Within a fit to the RPA's screening (on r2SCAN's bands), BeCaMgN$_{2}$ (P4/nmm) is found to have an inverse range of the screening of 1.26 Å⁻¹.

Within a fit to the RPA's screening (on r2SCAN's bands), α-cesium lead tribromide is found to have an inverse range of the screening of 1.07 Å⁻¹.

β-ZnP2 (P21/c) was studied in a fit to the RPA's screening (on r2SCAN's bands), where its inverse range of the screening equals 1.26 Å⁻¹.

Within a fit to the RPA's screening (on r2SCAN's bands), BeGeP$_{2}$ (I-42d) is found to have an inverse range of the screening of 1.27 Å⁻¹.

ordered Mg$_{0.5}$Zn$_{0.5}$Se (I-42d) was studied in a fit to the RPA's screening (on r2SCAN's bands), where its inverse range of the screening equals 1.17 Å⁻¹.

RaSr2I6 (P-31m) was studied in a fit to the RPA's screening (on r2SCAN's bands), where its inverse range of the screening equals 1.12 Å⁻¹.

Within a fit to the RPA's screening (on r2SCAN's bands), Ba3Si4H2 (P42/mnm) is found to have an inverse range of the screening of 1.16 Å⁻¹.

Within a fit to the RPA's screening (on r2SCAN's bands), AlB$_{2}$BiO$_{6}$ (R-3) is found to have an inverse range of the screening of 1.42 Å⁻¹.

LiNaTe (P6$_{3}$mc) was studied in a fit to the RPA's screening (on r2SCAN's bands), where its inverse range of the screening equals 1.10 Å⁻¹.

Within a fit to the RPA's screening (on r2SCAN's bands), NaLi2AlF6 (P42/n) is found to have an inverse range of the screening of 1.48 Å⁻¹.

Within a fit to the RPA's screening (on r2SCAN's bands), rhombohedral double perovskite Ba$_{2}$BiO$_{6}$Ta is found to have an inverse range of the screening of 1.35 Å⁻¹.

Within a fit to the RPA's screening (on r2SCAN's bands), Cl$_{4}$CsTl$_{3}$ (Im-3m) is found to have an inverse range of the screening of 1.22 Å⁻¹.

NaRb$_{5}$Se$_{3}$ (Amm2) was studied in a fit to the RPA's screening (on r2SCAN's bands), where its inverse range of the screening equals 1.13 Å⁻¹.

Within a fit to the RPA's screening (on r2SCAN's bands), CaSO$_{4}$ (calcium sulphate) (I4$_{1}$/amd) is found to have an inverse range of the screening of 1.48 Å⁻¹.

Within a fit to the RPA's screening (on r2SCAN's bands), Cs2KBiBr6 (I4/m) is found to have an inverse range of the screening of 1.14 Å⁻¹.

Within a fit to the RPA's screening (on r2SCAN's bands), H$_{4}$K$_{2}$Pd (I4/mmm) is found to have an inverse range of the screening of 1.18 Å⁻¹.

BeCd$_{3}$S$_{4}$ (I-42m) was studied in a fit to the RPA's screening (on r2SCAN's bands), where its inverse range of the screening equals 1.26 Å⁻¹.

Ag$_{2}$F$_{3}$Na (R-3m) was studied in a fit to the RPA's screening (on r2SCAN's bands), where its inverse range of the screening equals 1.39 Å⁻¹.

Rb3As7 (P21) was studied in a fit to the RPA's screening (on r2SCAN's bands), where its inverse range of the screening equals 1.12 Å⁻¹.

zircon-type ZrSiO$_{4}$ was studied in a fit to the RPA's screening (on r2SCAN's bands), where its inverse range of the screening equals 1.46 Å⁻¹.

B$_{2}$BeC$_{2}$ (Cc) was studied in a fit to the RPA's screening (on r2SCAN's bands), where its inverse range of the screening equals 1.42 Å⁻¹.

CdNaRbTe$_{2}$ (I-4m2) was studied in a fit to the RPA's screening (on r2SCAN's bands), where its inverse range of the screening equals 1.11 Å⁻¹.

CaP$_{2}$Zn$_{2}$ (P-3m1) was studied in a fit to the RPA's screening (on r2SCAN's bands), where its inverse range of the screening equals 1.29 Å⁻¹.

InI (indium(I) iodide) (Cmcm) was studied in a fit to the RPA's screening (on r2SCAN's bands), where its inverse range of the screening equals 1.13 Å⁻¹.